First-principles data

When AlW₆Ta (space group R-3m) is calculated with hybrid DFT (HSE06) (remark: without LO-TO splitting), the top zone-centre optical mode is 319 1/cm. When BaSrSc4O8 (space group P-31m) is calculated with SG4, the bulk elastic modulus is 84 GPa. We ran DFT (LDA) on stannite Cu2CdSiTe4 (space group I-42m) (-1.5% biaxial strain in the (100) plane) and found that its E_strain is 2.509 meV per atom and its direction-averaged in-plane stress σip (positive for tension) is -1.031 GPa. We ran optPBE-vdW on LiGe₂P₃ (space group Cc) and found that its cell volume per atom is 21.0 A^3/atom. When Hg₂CdS₂Se (space group R3m) (-2.25% equibiaxial strain in (0001)) is calculated with r2SCAN+D4, the cell volume per atom is 26.1 A^3/atom. We ran vdW-DF2 on ordered Sn₀.₅Ge₀.₂Si₀.₃ (space group Imm2) and found that its D(E) averaged from about 0.2 eV below to about 0.2 eV above EF is 0.155 states/eV per atom. When Ti2TaV3C4 (space group P-3m1) is calculated with mBEEF, the net magnetization is 0.26 μ_B/atom. When CrBaS₂ (space group P4/nmm) (↑↑↓↓) is calculated with AM05, the maximum atom-resolved spin moment is 3.046 Bohr magnetons and the magnetic energy difference ΔE vs. the FM-start calculation is 42.12 meV per Cr atom. We ran DFT-PBEsol on BiAuCs₂ (space group Cmcm) (-1.5% equibiaxial strain in (001)) and found that its E_strain is 1.668 meV per atom and its direction-averaged in-plane stress σip (positive for tension) is -0.424 GPa. We ran DFT-PBEsol on Pd₂SnTe₃Se₃ (space group P3m1) (remark: doubtful: it relaxed to a cell whose proportions differ from the given one's by over 8%) and found that its D(E) averaged from about 0.2 eV below to about 0.2 eV above EF is 0.460 states/eV per atom. We ran r2SCAN+D3(BJ)-ATM on Ga6AlAsSb6 (space group Imm2) and found that its me* is 0.04 m_e. When CoFeMn₂P₄ (space group I-4) is calculated with SevenNet-0 (machine-learned potential) (remark: doubtful: it relaxed to a cell whose proportions differ from the given one's by over 8%; without LO-TO splitting), the top zone-centre optical mode is 388 1/cm.